With one-shot HSE06 on r2SCAN+rVV10 orbitals and geometries, we obtain for a free-standing (-111) film of 6 cation layers cut from monoclinic (P21/c) HfO2 (bare, doped with 2 La for Hf and 1 O vacancy per 44 Å² cell, dopants in the outermost cation layer) (remark: the same calculation in r2SCAN+rVV10 missed its lab check) a segregation energy, E(La at site) − E(La at slab centre) of -1.645 eV per La. With LDA on r2SCAN+rVV10 geometries, we obtain for a freestanding (101)-oriented tetragonal ZrO2 (P42/nmc) thin film with a thickness of 6 cation layers (indexed on a 3.6 × 3.6 × 5.2 Å cell, bare, doped with 1 La for Zr and 1 interstitial H per 45 Å² cell, dopants in the second cation layer) (remark: the same calculation in r2SCAN+rVV10 missed its lab check) a segregation energy, E(La at site) − E(La at slab centre) of -0.545 eV per La.